With r²SCAN, we obtain for BaNi2Sb2 (C2/m) a Ba 5p electron count per atom (filled states) of 6.0, an occupied Ba 5p band center relative to the Fermi level of -13.78 eV, a Ni 3d electron count per atom (filled states) of 9.0, an occupied Ni 3d band center relative to the Fermi level of -1.79 eV, a Sb 5s electron count per atom (filled states) of 1.7 and an occupied Sb 5s band center relative to the Fermi level of -9.78 eV.

With r2SCAN + spin-orbit coupling, we obtain for Rb3S8TiY3 (R-3m) a SOC-induced valence-band spin splitting of 0.00 meV, a valence-band linear Rashba/Dresselhaus spin-splitting coefficient of 0.00 eV Å, a conduction-band spin splitting of 0.00 meV and a spin-splitting strength α in the conduction band of 0.00 eV Å.

With r2SCAN + spin-orbit coupling, we obtain for O2Pt (Cmce) a SOC-induced valence-band spin splitting of 0.00 meV, a valence-band linear Rashba/Dresselhaus spin-splitting coefficient of 0.00 eV Å, a conduction-band spin splitting of 0.00 meV and a spin-splitting strength α in the conduction band of 0.00 eV Å.

Calculations on CuLa2Pt4Sn3 (P-4m2) with r²SCAN yield an absolute value of eQV_zz/h at the copper nucleus of 14.0 MHz and a position of the highest-frequency peak in the copper NQR spectrum of 6.99 MHz.

With r²SCAN, we obtain for Sr2NdSbO6 (P21/c) an electron effective mass at 4° from c* of 0.53 m0, a me* along b of 0.58 m0 and a me* at 4° from a of 0.65 m0.

With r²SCAN, we obtain for InRh3Se2Sn (R-3m) an unscreened intraband plasma energy of 1.74 eV, an unscreened plasma energy (minimum over polarisation directions) of 1.67 eV, a position of the lowest plasmon resonance of 14.50 eV, a solar absorptance of an opaque sample of 49 %, a visible light transmittance of a 10 nm film of 32 % and a spectral width of the hyperbolic regime of 0.00 eV.

Calculations on AgAu6Y2 (C2/m) with r²SCAN yield a reflectance (λ = 450 nm) of 43 %, a reflectance (λ = 550 nm) of 51 %, a reflectance (λ = 633 nm) of 53 % and a reflectance (λ = 650 nm) of 54 %.

With r²SCAN, we obtain for Hf3Mn2Ni (P4/mmm) a Hf 5d partial density of states at the Fermi level per eV per Hf atom of 0.20, a Mn 3d partial density of states at the Fermi level per eV per Mn atom of 0.83 and a Ni 3d partial density of states at the Fermi level per eV per Ni atom of 0.18.

With r²SCAN, we obtain for C3Ge3Hf2V4 (C2/c) a DOS at the Fermi level (SOC included) of 0.59 per eV per atom.

With r2SCAN shifted to the HSE06 gap, we obtain for H6KRhZn (P312) a long-wavelength index of refraction of 1.95, a high-frequency relative permittivity of 3.81, a 589 nm refractive index of 2.01, an optical anisotropy Δn in the long-wavelength limit of 0.209, a birefringence at a wavelength of 589 nm of 0.247 and an Abbe number (νd) of 21.

With r2SCAN+rVV10, we obtain for Cu2Se2SnTe2Zn (C2) a pressure derivative of the band gap of 23.8 meV/GPa, a calculated band gap volume deformation potential of -1.44 eV, a calculated derivative of the smallest direct gap with respect to ln V of -1.44 eV and a bulk modulus of 60.3 GPa.

With r²SCAN, we obtain for Cr11K3S18 (C2/m) a minimum Cr–S interatomic distance of 2.34 Å and a minimum K–S interatomic distance of 3.16 Å.

With r²SCAN, we obtain for CsInO2 (Pna2_1) an E_f of -1.67 eV atom⁻¹.

Calculations on Sb-121 Mossbauer data on SbSc4Si (P2_1/m) with r²SCAN yield a Sb Mössbauer shift δ (w.r.t. InSb) of 1.74 mm/s, a signed quadrupole coupling constant (QCC) of Sb of -6.59 mm/s, an electric field gradient (EFG) Vzz at antimony nuclei of 15.0 ×10²¹ V/m² and a η of the EFG at Sb of 0.33.

With r²SCAN, we obtain for B3Cd5FO9 (Cm) a ⟨V_Bader⟩(Cd) of 14.4 Å^3, a ⟨V_Bader⟩(B) of 1.6 Å^3, a ⟨V_Bader⟩(O) of 13.9 Å^3 and a ⟨V_Bader⟩(F) of 14.4 Å^3.

Calculations on GaPd5Y2 (I4mm) with r²SCAN yield an ε2^inter(0.5 eV) of 70, an ε2^inter(0.75 eV) of 37, an ε2^inter(1 eV) of 31, an ε2^inter(1.25 eV) of 33, an ε2^inter(1.5 eV) of 30 and an ε2^inter(2 eV) of 20.

Calculations on BaCuIn2 (Cmcm) with r²SCAN yield a stiffness matrix element C44 of 17.1 GPa, a stiffness matrix element C55 of 37.7 GPa and a stiffness matrix element C66 of 20.1 GPa.

With r²SCAN, we obtain for CaY2Ag6 (P6/mmm) a Ca 3d partial density of states at the Fermi level per eV per Ca atom of 0.40, an Y 4d partial density of states at the Fermi level per eV per Y atom of 1.28 and an Ag 4d partial density of states at the Fermi level per eV per Ag atom of 0.039.

Calculations on CoInPaS3 (Cmcm) with r²SCAN yield a ρ × λ (worst axis) of 638 ×10⁻¹⁶ Ω m² and a degree of spin polarization of the current of -100 %.

Calculations on Ac2CdO6Ru (P2_1/c) with r²SCAN yield an electric field gradient (EFG) Vzz at cadmium nuclei of 2.79 ×10²¹ V/m², a η of the EFG at Cd of 0.63, an electric field gradient (EFG) Vzz at actinium nuclei of -23.2 ×10²¹ V/m², a η of the EFG at Ac of 0.31, an electric field gradient (EFG) Vzz at ruthenium nuclei of 17.0 ×10²¹ V/m² and a η of the EFG at Ru of 0.67.

With r²SCAN, we obtain for Ag2BaIn2 (C2/c) a reflectance (λ = 450 nm) of 53 %, a reflectance (λ = 550 nm) of 58 %, a reflectance (λ = 633 nm) of 62 % and a reflectance (λ = 650 nm) of 62 %.

Calculations on ZrTiFe4 (F-43m) with r²SCAN yield a density of electronic states at εF of 0.66 per eV per atom.

With r2SCAN+rVV10, we obtain for AgBr6PuTl (P-31c) an E_f of -1.17 eV atom⁻¹.

With r2SCAN+U, we obtain for Ca3MnO4 (Pmmm) an n-type DOS effective mass of 0.90 m0, a conduction band effective density of states Nc at 300 K of 2.1e+19 cm⁻³, a separation between the lowest conduction band and the next one of the same spin of 0.08 eV, an effective mass of holes of 3.6 m0, a mdh* of 5.7 m0 and a 300 K effective density of valence-band states NV of 3.5e+20 cm⁻³.